Computed values

clean (0001) surface of ruthenium, reaction HfCp2Me2 → C12H15Hf* + H* (by C-H scission; HfCp2Me2 = bis(cyclopentadienyl)dimethylhafnium) at a full inhibitor layer of 3-hexyne (bound by hexyne → C6H9* + ½ H2; 3.2 per nm²), lateral cell area: 1.57 nm² by optB88-vdW//r²SCAN+rVV10 (remark: not checked against measurements; the inhibitors move aside, over an unknown barrier) -> transition-state energy (relative to the separated reactants) 2.14 eV, activation barrier (from the adsorbed state) 2.96 eV, shift of the transition-state energy by the inhibitor (inhibited less uninhibited surface, each at its best site) 3.11 eV, reaction energy (from the separated reactants to the adsorbed products) 1.27 eV
disordered RuO2 layer on Ru(0001), with 3.8 OH per nm² (a model of ruthenium's native oxide), dichlorobis(cyclopentadienyl)hafnium adsorbed, 1.57 nm² cell by r²SCAN+rVV10 (remark: includes a rearrangement of the surface; one patch of a glass that a learned potential made) -> shortest distance from the molecule's Hf to the surface's O 2.15 Å, shortest distance from the molecule's Cl to the surface's Ru 2.57 Å, elongation of the molecule's most stretched Hf-Cl bond on adsorption 17 %, net Bader charge of the adsorbed molecule 0.28 e
clean (111) surface of platinum, H2O adsorbed on a full inhibitor layer of ethanol (bound by EtOH → C2H5O* + ½ H2; 4.2 per nm²), lateral cell area: 1.67 nm² by transition-state theory on rev-vdW-DF2//r²SCAN+rVV10 (remark: r2SCAN+rVV10 missed its lab check on layers' densities and losses) -> Arrhenius activation energy of molecular desorption (250 °C) 0.53 eV, log10 of the rate constant of molecular desorption in s⁻¹ (150 °C) 9.8, log10 of the rate constant of molecular desorption in s⁻¹ (250 °C) 11.1, log10 of the rate constant of molecular desorption in s⁻¹ (350 °C) 11.9, log10 of the rate constant of molecular desorption in s⁻¹ (450 °C) 12.5
1 ML H(fcc)/Co(0001), reaction Ru(tmm)(CO)3 → Ru(tmm)(CO)2* + CO* (Ru(tmm)(CO)3 = tricarbonyl(trimethylenemethane)ruthenium), lateral cell area: 0.84 nm² by RPBE//r²SCAN+rVV10 (remark: not checked against measurements) -> reaction energy (from the separated reactants to the adsorbed products, with the surface annealed) 2.04 eV
amorphous SiO2 with 4.1 OH per nm², bis(ethylcyclopentadienyl)ruthenium adsorbed on a full inhibitor layer of (tert-butyl)(dimethylamino)dimethylsilane (bound by SiMe2(tBu)(NMe2) + H* → SiC6H15* + C2H7N; 2.1 per nm²), less one molecule per cell,, 1.45 nm² cell, gas at 10 Pa by transition-state theory on optB88-vdW//r²SCAN+rVV10 (remark: not checked against measurements; one patch of a glass that a learned potential made; the slab has a lower form; with estimated vibrations) -> log10 of the equilibrium fractional coverage by the intact molecule, ignoring reactions (250 °C) -3.2
hydroxylated hexagonal La2O3(0001), with 10.0 OH per nm², reaction [C6H6N]* + MoO2Cl2 → Cl* + [C6H6N]MoO2Cl at a full inhibitor layer of aniline (bound by aniline + OH* → C6H6N* + H2O; 3.3 per nm²), 1.20 nm² cell, gas at 10 Pa by transition-state theory on HSE06-D3(BJ)//r²SCAN+rVV10 (remark: not checked against measurements; from a constrained structure, not a true saddle; other bonds change too; the constraint may raise the top; the separated products may be too high; the slab has a lower form; the surface has many forms, and lower ones may exist; with estimated vibrations) -> log10 of the net rate per site in s⁻¹, ignoring competing reactions (250 °C) 2.7, log10 of the net rate per site in s⁻¹, ignoring competing reactions (400 °C) 1.8, log10 of the net rate per site in s⁻¹, ignoring competing reactions (550 °C) 1.3
clean TiN(100) surface, reaction 4 PC8H18O3* → P2C16H34O5* + PC8H19O3* + PC8H17O3* + H2O* at a full inhibitor layer of octylphosphonic acid (bound by OctPO3H2 → PC8H18O3* + ½ H2; 5.0 per nm²), lateral cell area: 1.78 nm² by rev-vdW-DF2//r²SCAN+rVV10 (remark: r2SCAN+rVV10 missed its lab check on layers' densities and losses; other bonds change too; the products may lie far above their lowest places) -> reaction energy (to the adsorbed products) 1.31 eV
clean (100) surface of copper, reaction [C4H9S]* + MoCl5 → Cl* + [C4H9S]MoCl4 at a full inhibitor layer of butanethiol (bound by BuSH → C4H9S* + ½ H2; 5.9 per nm²), less one molecule per cell,, 1.01 nm² supercell, gas pressure 10 Pa by transition-state theory on r²SCAN+rVV10 (remark: not checked against measurements; from a constrained structure, not a true saddle; the reference layer relaxed to a lower form; the top may be a constrained point on the way into the layer; with estimated vibrations) -> log10 of the reaction probability per collision (400 °C) 0.0
bare W(110), reaction [C4H9S]* + Mo(NMe2)4 → NMe2* + [C4H9S]Mo(NMe2)3 (Mo(NMe2)4 = tetrakis(dimethylamido)molybdenum) at a full inhibitor layer of butanethiol (bound by BuSH → C4H9S* + ½ H2; 6.1 per nm²), less one molecule per cell,, 1.48 nm² cell, gas at 10 Pa by transition-state theory on rev-vdW-DF2//r²SCAN+rVV10 (remark: not checked against measurements; from a constrained structure, not a true saddle; the final products' energy is unknown; the reference layer relaxed to a lower form; with estimated vibrations) -> log10 of the net rate per site in s⁻¹, ignoring competing reactions (150 °C) -70.3, log10 of the net rate per site in s⁻¹, ignoring competing reactions (250 °C) -58.1, log10 of the net rate per site in s⁻¹, ignoring competing reactions (350 °C) -49.7
H-capped germanium (100)-(2×1) surface, one H on each atom of the dimers, reaction Ru(tmm)(CO)3 → Ru(tmm)(CO)2* + CO (Ru(tmm)(CO)3 = tricarbonyl(trimethylenemethane)ruthenium), 1.28 nm² supercell, gas pressure 10 Pa by transition-state theory on HSE06-D3(BJ)//r²SCAN+rVV10 (remark: r2SCAN+rVV10 missed its lab check on sticking probabilities; with estimated vibrations) -> log10 of the net rate per site in s⁻¹, ignoring competing reactions (150 °C) -12.4, log10 of the net rate per site in s⁻¹, ignoring competing reactions (250 °C) -9.9, log10 of the net rate per site in s⁻¹, ignoring competing reactions (350 °C) -8.1, log10 of the net rate per site in s⁻¹, ignoring competing reactions (450 °C) -6.9
amorphous Al2O3 with 7.2 OH/nm², reaction O-H* + MoO2Cl2 → O-MoO2Cl* + HCl at a full inhibitor layer of pinacolborane (bound by HBpin + H* → BC6H12O2* + H2; 2.7 per nm²), less one molecule per cell,, 1.11 nm² supercell, gas pressure 10 Pa by transition-state theory on r²SCAN+rVV10 (remark: not checked against measurements; one patch of a glass that a learned potential made; other bonds change too; the slab has a lower form; with estimated vibrations) -> log10 of the reverse rate constant in s⁻¹ (400 °C) 5.3, Arrhenius activation energy of desorption of the gaseous product (400 °C) 0.79 eV, log10 of the prefactor of desorption of the gaseous product in s⁻¹ (400 °C) 16.1, log10 of the rate constant of desorption of the gaseous product in s⁻¹ (400 °C) 10.2
a-HfO2 (OH coverage 6.7 nm⁻²) after Ru(dmbd)(CO)3(g) → Ru(dmbd)(CO)2(ads) + CO(g), reaction Ru(dmbd)(CO)2* + H2 → RuH(CO)2(dmbd·H)*, 1.19 nm² supercell, gas pressure 10 Pa by transition-state theory on ωB97M-V//r²SCAN+rVV10 (remark: not checked against measurements; one patch of a glass that a learned potential made; the precursor's own reaction is doubtful) -> log10 of the net rate per site in s⁻¹, ignoring competing reactions (150 °C) -19.2, log10 of the net rate per site in s⁻¹, ignoring competing reactions (250 °C) -15.0, log10 of the net rate per site in s⁻¹, ignoring competing reactions (350 °C) -12.2, log10 of the net rate per site in s⁻¹, ignoring competing reactions (450 °C) -10.1
amorphous Ta2O5 with 4.7 OH/nm², reaction MoCl5 → MoCl4* + Cl* at a full inhibitor layer of acetylacetone (enol) (bound by Hacac + OH* → C5H7O2* + H2O; 3.1 per nm²), 1.27 nm² supercell, gas pressure 10 Pa by transition-state theory on HSE06-D3(BJ)//r²SCAN+rVV10 (remark: not checked against measurements; a product has no bond to the surface, and might desorb; a surface atom is drawn up, over an unknown barrier; from a constrained structure, not a true saddle; one patch of a glass that a learned potential made; other bonds change too; the product can fall back, so it assumes a further step that takes 1 s; the slab has a lower form; with estimated vibrations) -> log10 of the net rate per site in s⁻¹, ignoring competing reactions (550 °C) 2.5
amorphous MoO3 with 4.1 OH/nm² (model of the native oxide on Mo), MoCl5 adsorbed on a full inhibitor layer of pyridine (bound by pyridine → C5H4N* + H*; 2.0 per nm²), less one molecule per cell,, 1.46 nm² supercell, gas pressure 10 Pa by transition-state theory on optB88-vdW//r²SCAN+rVV10 (remark: not checked against measurements; its electronic state is in doubt; one patch of a glass that a learned potential made; with estimated vibrations) -> log10 of the equilibrium fractional coverage by the intact molecule, ignoring reactions (400 °C) -0.4
wurtzite CoO(0001) with 5.7 bridging OH per nm² (a model of cobalt's native oxide), MoO2Cl2 adsorbed on a full inhibitor layer of aniline (bound by aniline + OH* → C6H6N* + H2O; 3.6 per nm²), less one molecule per cell,, 1.40 nm² cell by r²SCAN+rVV10 -> shortest distance from the molecule's O to the surface's Co 2.03 Å, shortest distance from the molecule's Mo to the surface's O 2.03 Å, height of the precursor's Mo above the undisturbed layer's top heavy atom -2.4 Å, net Bader charge of the adsorbed molecule -0.39 e
hydroxylated m-ZrO2(-111) surface (4.5 bridging OH/nm²), reaction O-H* + Zr(NMe2)4 → O-Zr(NMe2)3* + HNMe2 (Zr(NMe2)4 = tetrakis(dimethylamido)zirconium) at a full inhibitor layer of butanethiol (bound by BuSH + OH* → C4H9S* + H2O; 3.0 per nm²), less one molecule per cell,, lateral cell area: 1.33 nm² by r²SCAN+rVV10 (remark: not checked against measurements; an unconfirmed saddle; other bonds change too) -> transition-state energy (relative to the separated reactants) -1.20 eV, activation barrier (from the adsorbed state) 0.39 eV, shift of the transition-state energy by the inhibitor (inhibited less uninhibited surface, each at its best site) 1.39 eV
clean (110) surface of molybdenum, reaction MoO2Cl2 → MoOCl2* + O* at a full inhibitor layer of (dimethylamino)dimethyl(octyl)silane (bound by SiMe2(nOct)(NMe2) → SiC12H28N* + ½ H2; 2.6 per nm²), 1.54 nm² supercell, gas pressure 10 Pa by transition-state theory on rev-vdW-DF2//r²SCAN+rVV10 (remark: not checked against measurements; from a constrained structure, not a true saddle; other bonds change too; the adsorbed precursor is ionized, so this holds only at about one per cell; the top may be a constrained point on the way into the layer; with estimated vibrations) -> log10 of the net rate per site in s⁻¹, ignoring competing reactions (250 °C) 1.1, log10 of the net rate per site in s⁻¹, ignoring competing reactions (400 °C) 0.7, log10 of the net rate per site in s⁻¹, ignoring competing reactions (550 °C) 0.5
a-Si3N4 with 4.3 NH2/nm² and 4.3 NH/nm², reaction N-H* + Ru(acac)2(CO)2 → N-Ru(acac)(CO)2* + Hacac (Ru(acac)2(CO)2 = bis(acetylacetonato)dicarbonylruthenium), 2.33 nm² supercell, gas pressure 10 Pa by transition-state theory on HSE06-D3(BJ)//r²SCAN+rVV10 (remark: r2SCAN+rVV10 missed its lab check on sticking probabilities; its edge-sharing tetrahedra may be unusually reactive; one patch of a glass that a learned potential made; the saddle may be that of another motion; the slab has a lower form) -> log10 of the net rate per site in s⁻¹, ignoring competing reactions (150 °C) -7.2, log10 of the net rate per site in s⁻¹, ignoring competing reactions (250 °C) -5.7, log10 of the net rate per site in s⁻¹, ignoring competing reactions (350 °C) -5.1, log10 of the net rate per site in s⁻¹, ignoring competing reactions (450 °C) -4.8
Cl/Si0.5Ge0.5(100)-(2×1) (two Cl per dimer, one on each atom), (tert-butyl)phosphine adsorbed, 1.22 nm² supercell, gas pressure 10 Pa by transition-state theory on rev-vdW-DF2//r²SCAN+rVV10 (remark: not checked against measurements; a lower, reacted state exists; one random arrangement of the alloy) -> log10 of the equilibrium fractional coverage by the intact molecule, ignoring reactions (250 °C) -11.5